Simulation summary

We ran PET-OMAD-S (machine-learned potential) on intermetallic Ru2PtGa3 in P4/mmm and found that its frequency of the lowest Γ-point optical mode (negative values denote imaginary frequencies) is 66.33 cm^-1.
We ran PBEsol on HfFe2Ge in Fm-3m and found that its frequency of the lowest Γ-point optical mode (negative values denote imaginary frequencies) is 196.2 cm^-1.
We ran PET-OMAD-S (machine-learned potential) on magnesium mercury telluride (MgHgTe2) in I-42d and found that its frequency of the lowest Γ-point optical mode (negative values denote imaginary frequencies) is 12.73 cm^-1.
When intermetallic CoCu5Al in R3m is calculated with MACE-MPA-0 (machine-learned potential), the frequency of the lowest Γ-point optical mode (negative values denote imaginary frequencies) is 53.92 cm^-1.
We ran PBEsol on nickel germanide (NiGe4) in P4/nbm and found that its frequency of the lowest Γ-point optical mode (negative values denote imaginary frequencies) is -44.74 cm^-1.
We ran PBEsol on intermetallic La2ScAg in P4mm and found that its frequency of the lowest Γ-point optical mode (negative values denote imaginary frequencies) is 59.31 cm^-1.
When intermetallic Hf3Cu2Al7 in R-3m is calculated with MACE-MPA-0 (machine-learned potential), the frequency of the lowest Γ-point optical mode (negative values denote imaginary frequencies) is 71.07 cm^-1.
We ran PET-OMAD-S (machine-learned potential) on intermetallic MgYPdAu in F-43m and found that its frequency of the lowest Γ-point optical mode (negative values denote imaginary frequencies) is 66.06 cm^-1.
We ran PBEsol on FeCd4OSe4 in I-4 and found that its frequency of the lowest Γ-point optical mode (negative values denote imaginary frequencies) is 43.55 cm^-1.
We ran SevenNet-l3i5 (machine-learned potential) on lithium zinc silicide (Li2ZnSi) in F-43m and found that its frequency of the lowest Γ-point optical mode (negative values denote imaginary frequencies) is 148.4 cm^-1.
We ran MACE-MPA-0 (machine-learned potential) on intermetallic Ta2Mo3 in P4/mmm and found that its frequency of the lowest Γ-point optical mode (negative values denote imaginary frequencies) is 45.89 cm^-1.
We ran MACE-MPA-0 (machine-learned potential) on intermetallic RuCoNi in C2/m and found that its frequency of the lowest Γ-point optical mode (negative values denote imaginary frequencies) is 96.68 cm^-1.
We ran PET-OMAD-S (machine-learned potential) on intermetallic Pt3Cu4 in C2/m and found that its frequency of the lowest Γ-point optical mode (negative values denote imaginary frequencies) is 74.66 cm^-1.
When intermetallic Ti2Ni3Cu in P-3m1 is calculated with EAM (force field), the frequency of the lowest Γ-point optical mode (negative values denote imaginary frequencies) is 100.6 cm^-1.
We ran PBEsol on AcScTeO6 in P312 and found that its frequency of the lowest Γ-point optical mode (negative values denote imaginary frequencies) is 90.64 cm^-1.
We ran PBEsol on barium copper silicide (BaCu2Si) in P63/mmc and found that its frequency of the lowest Γ-point optical mode (negative values denote imaginary frequencies) is 40.56 cm^-1.